First-principles data

Q: What does LAK on r²SCAN geometries give for an O atom (bonded to 2 In and 1 Ga; 3.01 Å from the defect) at an O vacancy (charge +2; the missing O was bonded to 2 In, 1 Ga and 1 Zn; nearest metals Zn at 2.5 Å, In at 2.8 Å, Ga at 2.8 Å, In at 3.3 Å and In at 3.5 Å) in a-InGaZnO (In:Ga:Zn = 3:2:1) (remark: such values missed their lab check; a learned potential made the glass; includes a lasting rearrangement of the glass)?
A: The ¹⁷O QCC (C_Q) is 5.01 MHz.

Task: estimate the HSE06 on r²SCAN geometries result for an O atom (bonded to 1 Ga and 2 Zn; 1.89 Å from the defect) at interstitial H (charge +1; as a hydroxyl; nearest metals Zn at 2.5 Å, In at 2.7 Å, Zn at 2.8 Å, Ga at 3.0 Å and Zn at 3.0 Å) in a-InGaZnO (In:Ga:Zn = 1:3:2) (remark: such values missed their lab check; a learned potential made the glass; the sign means little, as η is near 1).
Answer: ¹⁷O QCC (C_Q) -3.70 MHz

Q: What does HSE06 on r²SCAN geometries give for an O atom (bonded to 3 Ga; 3.09 Å from the defect) (the lower in coupling of 2 such) at an O vacancy (charge +2; the missing O was bonded to 3 Ga; nearest metals Ga at 2.6 Å, Ga at 2.8 Å, Ga at 2.8 Å, Ga at 3.0 Å and Ga at 3.2 Å) in a-Ga2O3 (remark: such values missed their lab check; a learned potential made the glass)?
A: The ¹⁷O QCC (C_Q) is 6.63 MHz.

Task: estimate the r2SCAN result for an O atom (bonded to 4 In; 3.37 Å from the defect) at an O vacancy (charge 0; the missing O was bonded to 2 In and 1 Zn; nearest metals In at 1.7 Å, In at 1.9 Å, Zn at 2.1 Å, In at 3.4 Å and In at 3.5 Å) in a-InGaZnO (In:Ga:Zn = 10:1:1) (remark: such values missed their lab check; a learned potential made the glass; it may ionize in a larger cell).
Answer: ¹⁷O QCC (C_Q) 2.12 MHz and η (EFG) 0.50

Task: estimate the LAK on r²SCAN geometries result for an O atom (bonded to 1 In and 3 Zn at 1.95 to 2.12 Å) in a-InGaZnO (In:Ga:Zn = 1:1:2) (no defects, quench #3) (remark: such values missed their lab check; a learned potential made the glass).
Answer: ¹⁷O QCC (C_Q) 1.10 MHz

Q: What does r²SCAN with semicore states give for an O atom (bonded to 2 In and 1 Ga at 1.85 to 2.11 Å) in a-InGaZnO (In:Ga:Zn = 3:1:2) (no defects, quench #3) (remark: such values missed their lab check; a learned potential made the glass)?
A: The ¹⁷O QCC (C_Q) is 5.09 MHz.

Task: estimate the r2SCAN result for an O atom (bonded to 1 In and 2 Ga at 1.81 to 2.14 Å) in a-InGaZnO4 (low density, 5.24 g/cc) (no defects, quench #2) (remark: such values missed their lab check; a learned potential made the glass).
Answer: ¹⁷O QCC (C_Q) 5.17 MHz and η (EFG) 0.24

Q: What does r2SCAN give for an O atom (bonded to 2 In, 1 Ga and 1 Zn at 1.86 to 2.24 Å) in a-InGaZnO (In:Ga:Zn = 3:1:1) (no defects, quench #2) (remark: such values missed their lab check; a learned potential made the glass)?
A: The ¹⁷O QCC (C_Q) is -2.24 MHz and the η (EFG) is 0.71.